Simulation summary

According to DFT-LDA, SiC in P-6m2 has a density of states within about 0.2 eV of the Fermi energy of 0.287 states/eV per atom and a Fermi-surface average of v_F of 10.71 10⁵ m/s.
At the vdW-DF-C09 level, Sr3SnZr2O9 in Cmmm (under 12 GPa) shows a hole conductivity effective mass (directional harmonic mean) of 1.140 m₀.
According to r2SCAN meta-GGA, GaP in R-3m (+1.2% biaxial strain in the (0001) plane) has an elastic strain energy of 3.091 meV per atom and a mean in-plane normal stress in the tension-positive convention of 2.169 GPa.
At the DFT (PBEsol) level, a two-dimensional structure of WS2 (under an in-plane biaxial strain of +0.75%) shows an elastic strain energy of 1.644 meV per atom and a mean in-plane 2D stress (positive = tensile) of 1.358 N/m.